First-principles data

- Ag₄Al in Cmmm: GAM volume 20.1 Å³/atom
- Zr₂AuAg in I4/mmm: hybrid DFT (HSE06) volume 19.6 Å³/atom
- SrH₂PbO₂BrCl in Cm: HSE03 volume 19.3 Å³/atom
- SiCl₃Br in Pmn2₁: r2SCAN+D3(BJ) volume 30.0 Å³/atom
- V₃HfCN₃ in I4mm: hybrid DFT (HSE06) volume 9.4 Å³/atom
- Ta₂NbAsP₂ in Amm2: DFT (r2SCAN) volume 16.4 Å³/atom
- CaLa₂Zn in P4/mmm: hybrid DFT (HSE06) volume 34.5 Å³/atom
- Cd3Zn3S4Se2 in P3m1: DFT (r2SCAN) volume 23.5 Å³/atom